Computed values

Q: What does PBEsol on HSE06 geometries give for a Mn_Mg center in MgO (charge 0, spin 5/2, about Oh symmetry, nucleus: Mg with 6 O at 2.06 to 2.11 Å, 4.22 Å from the atom with the most spin, mean of 6 alike) (remark: the isotropic part lacks core polarization)?
A: The ²⁵Mg isotropic hyperfine coupling constant is -0.61 MHz and the ²⁵Mg axial hyperfine parameter b (A∥ = a + 2b) is -0.09 MHz.